Task: estimate the result of a mean-field microkinetic model on RPBE//rev-vdW-DF2 (worse than guessing on published processes) for W thermal ALD on W(110) with WF<sub>6</sub> as the precursor and SiH(CH<sub>3</sub>)<sub>3</sub> as the co-reactant (doses: 10 Pa for 2 s then 100 Pa for 10 s, with 5 s purges) (remark: this model missed its lab check; saturation is unsure, as dense layers rebuild the surface; no growth of W, with solid C favoured; that may be false, as this functional puts deposition too far uphill).
Answer: net areal density of W atoms added per cycle at 200 °C 0.00 atoms/nm², net areal density of W atoms added per cycle at 300 °C 0.00 atoms/nm² and net areal density of W atoms added per cycle at 400 °C 0.00 atoms/nm²

Task: estimate the result of a mean-field microkinetic model on r2SCAN+rVV10//rev-vdW-DF2 (worse than guessing on published processes) for thermal ALD of WSi2 on Si-terminated tetragonal WSi2(112) from W((CH3)3CN)2(N(CH3)2)2, then SiHCl3, then H2 (doses: 10 Pa for 2 s then 100 Pa for 10 s then 100 Pa for 10 s, with 5 s purges) (remark: this model missed its lab check; growth from the precursor alone may be false; the model has no sink for the precursor's carbon, so any that stays limits growth; some by-products' volatility is assumed; saturation is unsure, as dense layers rebuild the surface; no growth of WSi2, with solid Si3N4 favoured; that may be false, as this functional puts deposition too far uphill).
Answer: net areal density of W atoms added per cycle at 300 °C 0.017 atoms/nm²